{"formula": "zirconium(IV) oxide (ZrO2)", "sg": "P21/m", "xc": "r²SCAN", "formation energy [eV atom⁻¹]": -3.72, "measured": "ZrO2 (phase not stated): formation enthalpy -258.2 kcal/mol (298 K)"}
{"formula": "La2SnS5", "sg": "Pbam", "xc": "r2SCAN+rVV10", "formation energy [eV atom⁻¹]": -1.83}